First-principles data

r²SCAN gives a (001)-oriented monoclinic HfZrSeS5 surface (Pm) a surface energy of 0.04 J/m².
r²SCAN predicts that cubic Y2Si2O7 (YDS) (Fd-3m) has a formation energy of -3.35 eV per atom.
r2SCANh predicts that triclinic Zn8Ge4Si4P15N (P1) has a volume of 18.7 Å³ per atom.
HSE predicts that trigonal Mg2HgTe3 (P3m1) has a theoretical band gap of 1.37 eV.
vdW-DF3-opt2 predicts that orthorhombic HfTe5 (hafnium pentatelluride) (Cmcm) has a formation energy of -0.42 eV per atom.
r2SCAN+rVV10 gives tetragonal AgCd2AlTe4 (I-42m) a shear modulus of 15 GPa and a Young's modulus of 41 GPa.
r2SCAN+rVV10 gives AgMnBr4 (P21/c) a largest atomic moment of 3.95 μB, a magnetisation of 0.30 T and a lead of parallel spins over the best other order of 16 meV per magnetic atom.
r2SCAN+rVV10 predicts that orthorhombic SrIn2Te2Se2 (Cccm) has a shear modulus of 10 GPa and a Young's modulus of 26 GPa.
r²SCAN gives a (100)-oriented tetragonal CsLiUF8 surface (I-4) a surface energy of 0.21 J/m².
r²SCAN gives CuNbO3F (P-1) a largest atomic moment of 0.69 μB, a magnetisation of 0.00 T and a lead of parallel spins over the best other order of -3 meV per magnetic atom.
Experiment gives Mg2Ga5 (I4/mmm) a formation enthalpy of -69.3 kJ/mol (referred to solid Mg and solid Ga). r²SCAN gives tetragonal Mg2Ga5 (I4/mmm) a formation energy of -0.14 eV per atom.
r²SCAN predicts that trigonal Ba3FeNb2O9 (P-3m1) has a formation energy of -2.99 eV per atom.